Computed values

Calculations on the decomposition of chemisorbed or physisorbed CH₃N to surface-bound CH₃ and N on Co/Si-terminated CoSi₂(110) with r2SCAN+rVV10//rev-vdW-DF2 (remark: the same calculation in rev-vdW-DF2 missed its lab check) yield an activation energy (E_a) relative to the adsorbed reactant state of 2.53 eV.

Calculations on Co(tmeda)Cl2 adsorbed on Co/Si-terminated CoSi(100) (tmeda: tetramethylethylenediamine) with rev-vdW-DF2 (remark: this method missed its lab check on binding energies) yield a Gibbs adsorption energy within the harmonic approximation at 200 °C and 10 Pa of -2.01 eV, a Gibbs adsorption energy within the harmonic approximation at 300 °C and 10 Pa of -1.67 eV and a Gibbs adsorption energy within the harmonic approximation at 400 °C and 10 Pa of -1.33 eV.

Calculations on a Mo interstitial in quartz-type germanium(IV) oxide with r2SCAN with HSE06 band edges (remark: a lower state may be missing; an unsure finite-size correction) yield a zero-phonon line (ZPL) for hole capture at q = +2 of 2.95 eV, a lattice reorganization energy λ (h⁺ capture, initial q = +2) of 2.50 eV, a ⟨ħω⟩ (h⁺ capture, initial q = +2) of 32 meV and a classical barrier height E_b for nonradiative h⁺ capture at q = +2 of 0.02 eV.

With r2SCAN+rVV10, we obtain for a Cl atom (bonded to Al and 2 Ru of the surface) of reacted MoOCl4 (split into Cl3MoO (on Al and Ru) and Cl (on Al and Ru)) on clean RuAl(110) slab (coverage 1.00 per nm²) (remark: other products may be lower) an adsorbate–substrate bond distance d(Cl–Al) of 2.40 Å, a shortest Cl(adsorbate)–Ru(surface) bond length of 2.47 Å, a longest Cl–Ru bond length to the surface of 2.50 Å and a height relative to the topmost heavy atom of the surface before adsorption of 1.9 Å.

With HSE06 (partly with r2SCAN force constants) + T-matrix and Boltzmann transport, we obtain for Au on Si's site in beta-Si3N4 (P63/m) (charge -3, Au relaxed off the site, no free-carrier scattering, 1e20 defects/cm³, averaged over directions) (remark: the same calculation in r2SCAN missed its lab check on dopants that give free carriers; the defect's scattering is probably a little low; this method makes the pure crystal's conductivity far too high) a lattice thermal conductivity κ_L at 200 K of 50.3 W/mK, a lattice thermal conductivity κ_L at 400 K of 38.8 W/mK and a lattice thermal conductivity κ_L at 600 K of 31.8 W/mK.

Calculations on the O atom (of those within 4 Å) whose 1s level changes most at an O vacancy (charge 0) in a-InGaZnO (In:Ga:Zn = 1:1:2) with r2SCAN with a full core hole (remark: such values missed their lab check; a learned potential made the glass; some sites may ionize in a larger cell; some sites aren't minima in HSE06; some sites include a lasting rearrangement of the glass) yield a max E_centroid across 16 sites for O K-edge XAS (528–548 eV, 1 eV broadening, calibrated on the measured ZnO peak) of 538.84 eV, a 1-sigma spread of the intensity-weighted mean energy of the O K-edge absorption over 16 sites of 0.21 eV, an O K-edge onset shift relative to the same atom without the defect, averaged over 16 sites of -0.12 eV, a defect-induced shift of the O K-edge XAS onset for the same atom (lowest of 16 sites) of -0.74 eV, an O K-edge absorption onset shift relative to the same atom without the defect, maximum over 16 sites of 0.80 eV and a SD (1σ) of the shift in O K-edge XANES onset energy over 16 sites of 0.45 eV.

Calculations on near-interface H interstitial in GeO₂/Ge(001) (4.2 Å into the Ge from interface 1, bonded to 2 Ge at charge +1, bonded to 1 Ge at charge -1) with HSE06 (remark: one site in one model) yield a net spin magnetic moment in charge state 0 of 1 μB, a shortest bond distance from the H atom, to a neighbouring Ge, charge state 0 of 1.69 Å, a q_IAO(H), charge state 0 of -0.07 e and a maximum Hirshfeld spin moment on a single atom (Ge), charge state 0 of 0.25 μB.

Calculations on the [TeO(OH)₅]⁻ anion in water (octahedral, singlet) with ωB97M-V/SMD//B3LYP-D4 with no outer waters yield a Te partial atomic charge (IAO) of 2.78 e, a mean IAO fragment charge per hydroxido ligand of -0.52 e, an IAO charge on the oxo ligand of -1.17 e and a most positive IAO partial charge among the hydrogen atoms of 0.404 e.

With GGA-PBEsol, we obtain for fluorine displaced off-center from the vanadium lattice site in vanadium disilicide (P6₂22, no. 180) (remark: not checked against measurements) a formation energy relative to the most stable F site in the extreme V-rich limit, where a native defect has zero formation energy of 2.34 eV, a formation energy relative to the most stable F site in the extreme Si-rich limit, where a native defect has zero formation energy of 0.00 eV and an E_f − E_f,min for F sites at mid-range chemical potentials of 0.00 eV.

With rev-vdW-DF2, we obtain for pseudomorphic Fe on monolayer h-BN (remark: the same calculation in r2SCAN+rVV10 missed its lab check on wetting) a ΔE_f (ML 1) per atom vs. unstrained bulk metal, negative for wetting of 1.58 eV, a film growth energy per atom for monolayer 2, referenced to the relaxed bulk metal of 0.03 eV, a film growth energy per atom for monolayer 3, referenced to the relaxed bulk metal of 0.14 eV, an energy per unit area to cover the bare substrate with one monolayer taken from the bulk metal of 4.65 J/m^2 and an average energy per atom to desorb the whole first monolayer as free atoms of 3.45 eV.

Calculations on substitutional Al on an Ga site with added H near the amorphous SiO₂/amorphous InGaZnO₄ interface (2.6 Å into the amorphous InGaZnO4 from interface 1) with r²SCAN (remark: one site in one model; not checked against measurements) yield a reaction energy of passivation with H₂ as the atomic reservoir, E_F at midgap of amorphous InGaZnO₄ (negative if exothermic) of -1.70 eV.

With LAK on r2SCAN geometries, we obtain for an In atom (bonded to 5 O at 2.04 to 2.30 Å) in low-density a-InGaZnO₄ (ρ = 5.53 g/cm³) (defect-free, quenched sample 1) (remark: such values missed their lab check, which had only other elements; a learned potential made the glass) an indium-115 quadrupolar coupling C_Q of -281 MHz.

Calculations on the reaction Me-amd* + O* → CH3NC(CH3)NCH2* + OH* on Rh(111) (Me-amd: N,N'-dimethylacetamidinate) with harmonic transition-state theory on optB88-vdW//rev-vdW-DF2 (remark: the same calculation in rev-vdW-DF2 missed its lab check on barriers) yield a log10(k_f/s⁻¹) at 200 °C, per site at unit coverages of 0.8, a log10(k_f/s⁻¹) at 300 °C, per site at unit coverages of 2.9, a log10(k_f/s⁻¹) at 400 °C, per site at unit coverages of 4.4 and a log10 of the site-normalized backward rate constant in s⁻¹ at unit coverages, 300 °C of 2.4.

With ωB97M-V//ωB97X-D3(BJ), we obtain for the gas-phase silylation AlH(CH3)2 + Si2H6 → AlH(SiH3)(CH3) + SiH3CH3 (remark: not checked against measurements) a 298 K reaction enthalpy of 3.3 kJ/mol, a free enthalpy of reaction Δ_rG at 100 °C and 1 bar of 0.0 kJ/mol, a free enthalpy of reaction Δ_rG at 200 °C and 1 bar of -0.8 kJ/mol, a free enthalpy of reaction Δ_rG at 300 °C and 1 bar of -1.5 kJ/mol and a free enthalpy of reaction Δ_rG at 400 °C and 1 bar of -2.2 kJ/mol.

With DD-r2SCAN, we obtain for a B substitutional on Mg in magnesium monoxide (Fm3̄m, no. 225) (in its lowest form at each charge) (remark: not checked against measurements) a lowest diagonal component of the elastic dipole tensor in its principal axes, for charge state -1 and a Fermi level at the valence band edge (positive if it swells the crystal) of 5.2 eV, an intermediate principal component of the defect elastic dipole in charge state -1, Fermi energy at the valence-band maximum, positive for a defect that expands the host of 15.5 eV and a maximum eigenvalue of the elastic dipole tensor P_ij for q = -1 and E_F = E_VBM (positive = expansive) of 15.5 eV.

With r²SCAN, we obtain for an N dangling bond (backed by three Ga) with added H near the interface of SiO2 on the polar faces of Al0.25Ga0.75N (1.1 Å into the Al0.25Ga0.75N from interface 2, the N face, (000-1), of Al0.25Ga0.75N against SiO2) (remark: one site in one model; the defect moves or rebonds away from this site; a lower structure may be missing; not checked against measurements) an E_b(H) at constant q = +1 (vs. free H atom, E_b > 0 means bound) of 5.10 eV.